First-principles data

Task: estimate the RPBE on rescaled r2SCAN geometries result for the bound Cl–vacancy pair, with the vacancy on the V site, in vanadium mononitride (VN) (P6̄m2, hexagonal) (Cl coordination: 6 N + 3 V) (remark: not checked against measurements; the lowest interstitial has a host atom off its site, which may take a high barrier to reach; in the undisturbed crystal it would dissolve less, bind to vacancies much more strongly and perhaps move faster; the small cell strains the interstitial, raising its energy).
Answer: ZPE-uncorrected E_bind(Cl_i–vacancy) with attraction taken as positive 3.29 eV and trapping energy of interstitial chlorine at the vacancy (positive if trapping is favourable, including r2SCAN zero-point energy) 3.33 eV

Q: What does HSE06 give for La on Hf's site next to N on O's site in HfZrO4 (Pc) (polar orthorhombic phase, Hf and Zr in alternate (001) planes, charge +1, spin 1/2, on the O site with 2 Hf and 2 Zr at a mean 2.19 Å, about C1 symmetry, nucleus: Hf with 6 O at 1.97 to 2.27 Å and 1 N at 2.15 Å, 2.15 Å from the atom with the most spin) (remark: this charge is never the stable one; the isotropic part lacks core polarization)?
A: The ¹⁷⁷Hf Fermi contact hyperfine interaction is -10.4 MHz and the dipolar ¹⁷⁷Hf hyperfine coupling constant T (A∥ = a_iso + 2T) is -0.28 MHz.

Q: What does G0W0@ωB97X-D3(BJ)//ωB97X-D3(BJ) give for gaseous Mo(NtBu)2(NMe2) (name: bis(tert-butylimido)(dimethylamido)molybdenum) (remark: not checked against measurements)?
A: The ionization energy of occupied level 19, counted from the highest, degenerate levels grouped is 20.0 eV, the ionization energy of occupied level 20, counted from the highest, degenerate levels grouped is 22.1 eV, the ionization energy of occupied level 21, counted from the highest, degenerate levels grouped is 22.5 eV, the ionization energy of occupied level 22, counted from the highest, degenerate levels grouped is 22.5 eV, the ionization energy of occupied level 23, counted from the highest, degenerate levels grouped is 22.7 eV and the ionization energy of occupied level 24, counted from the highest, degenerate levels grouped is 26.3 eV.

Q: What does DD-PBE0 on HSE06 geometries give for an Al monovacancy complexed with a Zr-on-Al substitution in wurtzite aluminum nitride (P6₃mc, hexagonal) (charge 0, spin 1, about Cs symmetry, nucleus: N with 3 Al at 1.87 to 1.89 Å, with the most spin, mean of 2 alike)?
A: The ¹⁴N isotropic hyperfine coupling constant is 14.0 MHz, the ¹⁴N dipolar HFCC A_dip (A∥ = A_iso + 2A_dip) is 18.9 MHz, the ¹⁴N NQCC is 5.59 MHz and the Voronoi spin population of the atom is 0.841 electrons.

Q: What does HSE06 on r2SCAN geometries give for an O atom (bonded to 1 Ga and 2 Zn; 3.03 Å from the defect) at interstitial H (charge -1; as H on metal; nearest metals Ga at 1.6 Å, Ga at 2.4 Å, Zn at 3.0 Å, Zn at 3.2 Å and Zn at 3.3 Å) in amorphous Ga-Zn oxide (Ga:Zn = 1:2) (remark: such values missed their lab check; a learned potential made the glass; usually not the lowest form at this charge; includes a lasting rearrangement of the glass)?
A: The C_Q (e²qQ/h) of ¹⁷O is 4.66 MHz.

Task: estimate the HSE06 result for Hf on Ga's site in zinc-blende GaP (F-43m) (in its lowest form at each charge) (remark: not checked against measurements).
Answer: one third of the trace of the isotropic elastic dipole tensor, Tr(P)/3, in the -1 charge state with the Fermi energy at the valence-band edge (positive if the defect expands the lattice) 5.9 eV

Q: What does ωB97M-V/SMD//B3LYP-D4 give for HO₂⁻-induced Si–O scission in SiF₃-OSi(OH)₃ (a cluster mimicking SiO₂) in aqueous medium via a pathway that preserves the reagent's O–O bond (microsolvated by 3 extra waters, 1 mol/L etchant, associative route) (remark: this method missed its lab check)?
A: The electronic part (gas phase) of the Gibbs activation barrier at 25 °C is 118.8 kJ mol⁻¹, the continuum solvation component of the Gibbs free energy barrier at 25 °C is -77.8 kJ mol⁻¹, the ZPE part of the Gibbs barrier (25 °C) is -5.2 kJ mol⁻¹, the thermal enthalpy correction to ΔG‡ (excluding ZPE) at 25 °C is -7.2 kJ mol⁻¹ and the entropic component of the activation free energy (−TΔS, 25 °C) is 16.5 kJ mol⁻¹.

Q: What does RPBE on rescaled rev-vdW-DF2 geometries give for Sb in place of one Ni atom 3.3 Å below the Ni/Si-terminated NiSi(010) surface (axes b < a < c) (remark: the same calculation in rev-vdW-DF2 missed its lab check on pure metals; metastable, as a structure with a displaced host atom lies over 1 eV lower)?
A: The ΔE for host + SbH₃(g) → host with Sb replacing one Ni + 3/2 H₂(g) + Ni(s, ferromagnetic) is 3.21 eV and the energy of the impurity at this site relative to the same kind of site 5.0 Å deep (negative means more stable here) is -0.17 eV.